Calculated properties

Q: What does r²SCAN+rVV10 with HSE06 band edges give for trigonal HfSe2(0001) deposited on cubic Si(100), lattice match 3?
A: The VBO (film − the substrate) is -0.260 eV and the CBO (film − the substrate) is -0.377 eV.

Q: What does r²SCAN+rVV10 with HSE06 band edges give for a bilayer with PtTeS on top of Mo0.75W0.25S2 (remark: this method failed a lab check: barrier for holes)?
A: The VBO (bottom layer − the top layer) is 0.282 eV.

Q: What does a dielectric-dependent hybrid + SOC give for the LaGaO3/K0.5Ag0.5NbO3 interface on a (001) LaGaO3 substrate?
A: The VBO (first layer − the second layer) is -0.650 eV, the calculated band gap of the first layer is 5.82 eV and the calculated band gap of the second layer is 2.54 eV.

Task: estimate the r²SCAN+rVV10 result for P4/mmm Ba2Nb5O9(001) on I4/mmm K2MgH4(001), fit 2.
Answer: minimum distance across the interface d_min 2.04 Å and dipole potential step across the interface 1.47 eV

Task: estimate the r²SCAN+rVV10 result for a film of rhombohedral Ni3S2(10-11) on tetragonal NbPd3(001), lattice match 3.
Answer: work of separation per unit area 3.06 J m-2, minimum distance across the interface d_min 2.33 Å and ΔΦ (film relative to the substrate) -0.0272 eV

Task: estimate the DFT (r2SCAN) result for the Ca2Hg (1 0 2) surface in Pnma.
Answer: surface energy σ 0.6 J m-2

Task: estimate the r²SCAN+rVV10 with HSE06 band edges result for a rutile IrO2(101)/α-B6O(10-11) Schottky contact (remark: this method failed a lab check: a barrier's change between two metals on one substrate).
Answer: n-SBH 1.93 eV and p-SBH 0.878 eV

Q: What does r²SCAN+rVV10 with HSE06 band edges give for monolayer BiOCl on Cu(111) (remark: this method failed a lab check: a barrier's change between two contacts, against spectra)?
A: The p-SBH is 3.80 eV.

Task: estimate the r²SCAN+rVV10 result for Ba(110) on V-ended V2AlC(0001) (211 MAX structure).
Answer: interface separation energy 1.93 J m-2, adhesion work (no more than twice the surface energy of the metal) 0.798 J m-2, contact angle θ 0 deg and interfacial distance 2.90 Å

Task: estimate the r²SCAN+rVV10 result for a film of hexagonal PtSb(10-11) on cubic PbTe(100).
Answer: minimum distance across the interface d_min 2.69 Å and dipole potential step across the interface 0.612 eV

Task: estimate the r²SCAN+rVV10 result for a film of pyrite CoS2(100) on β-In2S3(001) (remark: this method failed a lab check: work of separation).
Answer: work of separation per unit area 0.632 J m-2

Task: estimate the HSE06 + SOC result for the In0.5625Al0.25Ga0.1875As0.25P0.75/In0.5625Al0.25Ga0.1875As interface on a (001) InP substrate.
Answer: CBO (second layer − the first layer) -0.336 eV, VBO (first layer − the second layer) -0.202 eV, calculated band gap of the first layer 1.52 eV and calculated band gap of the second layer 0.981 eV